Simulation summary

Within PET-MAD-S 1.6 (machine-learned potential), AlBP2 [P-4m2] is found to have a directionally averaged lattice thermal conductivity κL at 300 K of 103.7 W m-1 K-1, a basal-plane (⊥ c) lattice thermal conductivity at T = 300 K of 109.9 W m-1 K-1, a c-axis lattice thermal conductivity at 300 K of 91.15 W m-1 K-1 and an average lattice thermal conductivity of the isotopically pure crystal at 300 K of 105.4 W m-1 K-1.

Within r2SCAN+rVV10, r-BN [R3m] (at 4.5 GPa) (remark: doubtful: two programs disagree under rev-vdW-DF2) is found to have a directionally averaged lattice thermal conductivity κL at 300 K of 376.5 W m-1 K-1. In the lab, BN (zincblende, F-43m) at ambient pressure shows a thermal conductivity of 7.4 W/(cm K), or 740 W/(m K).

Na4ZnAs2 [R-3m] was studied in r²SCAN, where its directionally averaged lattice thermal conductivity κL at 300 K equals 1.728 W m-1 K-1, its basal-plane (⊥ c) lattice thermal conductivity at T = 300 K equals 1.856 W m-1 K-1, its c-axis lattice thermal conductivity at 300 K equals 1.473 W m-1 K-1 and its average lattice thermal conductivity of the isotopically pure crystal at 300 K equals 1.733 W m-1 K-1.

Within PET-MAD-S 1.6 (machine-learned potential), BeCdO2 [I-42d] is found to have a directionally averaged lattice thermal conductivity κL at 300 K of 8.280 W m-1 K-1, a basal-plane (⊥ c) lattice thermal conductivity at T = 300 K of 9.065 W m-1 K-1, a c-axis lattice thermal conductivity at 300 K of 6.712 W m-1 K-1 and an average lattice thermal conductivity of the isotopically pure crystal at 300 K of 8.454 W m-1 K-1.